r2SCAN+rVV10 run on La8GeTe4S3 [#166] finished: S 3p partial density of states at the Fermi level per eV per S atom = 0.039